DD-PBE0 on HSE06 geometries run on wurtzite AlN, Cᵢ defect, charge 0, spin 1, about Cs symmetry (remark: the ground state is unsure) finished: total spin-up minus spin-down population of the Al atoms = 0.31 electrons, total spin-up minus spin-down population of the C atoms = 0.80 electrons, total spin-up minus spin-down population of the N atoms = 0.89 electrons
HSE run on α-Al₂O₃, nearest-neighbor C_Al–Va_Al pair, charge +1, spin 3/2, about C1 symmetry (remark: a state with opposed spins is lower; the ground state is unsure) finished: total spin-up minus spin-down population of the Al atoms = -0.05 electrons, total spin-up minus spin-down population of the C atoms = 0.00 electrons, total spin-up minus spin-down population of the O atoms = 3.05 electrons